DFT results

We ran HSE06 on Al3InZnAs4Se (space group Cm) and found that its computed smallest direct gap is 1.91 eV, its computed SOC-corrected band gap is 1.87 eV, its calculated density is 4.43 g/cc and its formation energy ΔEcp relative to the most competing phases is 19 meV/atom.
When WNbCsTe4 (space group Pbcm) is calculated with HSE06, the computed smallest direct gap is 1.25 eV, the calculated density is 6.69 g/cc and the formation energy ΔEcp relative to the most competing phases is 29 meV/atom.
We ran HSE06+D3 on ordered In0.5Ga0.5Se (space group R3m) and found that its computed smallest direct gap is 1.25 eV, its calculated density is 5.50 g/cc and its formation energy ΔEcp relative to the most competing phases is 30 meV/atom.
When TiMgN2 (space group I4_1/amd) is calculated with HSE06, the computed smallest direct gap is 0.75 eV.
We ran HSE06 on PtPdKCs3C4 (space group Cm) and found that its computed smallest direct gap is 2.21 eV and its computed SOC-corrected band gap is 2.01 eV.
When ZnCd2HgSe4 (space group I-42m) is calculated with r2SCAN, the computed smallest direct gap is 0.70 eV.
We ran r²SCAN+rVV10 on HfBa2Te2Se2 (space group Pbam) and found that its computed smallest direct gap is 1.03 eV.
We ran r²SCANh on zinc tantalate (ZnTa2O6) (space group Pbcn) and found that its computed smallest direct gap is 4.47 eV, its computed SOC-corrected band gap is 4.34 eV, its calculated density is 8.58 g/cc and its formation energy ΔEcp relative to the most competing phases is -19 meV/atom. Experimentally, it has a band gap of 4.36 eV.